Calculated properties

Task: estimate the r2SCAN meta-GGA result for rhombohedral NaBaIr in R-3m, rhombohedral.
Answer: electronic density of states at the Fermi level N(E<sub>F</sub>) 0.65 per eV per atom

Q: What does r²SCAN shifted to the HSE06 gap give for Ba2NiH4 in C2/c?
A: The computed E<sub>onset</sub> − E<sub>g</sub> is 0.15 eV, the optical absorption edge at 10 μm⁻¹ (direct transitions only) is 1.82 eV, the direct contribution to the absorption coefficient at 589 nm is 18 per μm and the ideal PCE at 0.5 μm absorber thickness (direct transitions only) is 28.8 %.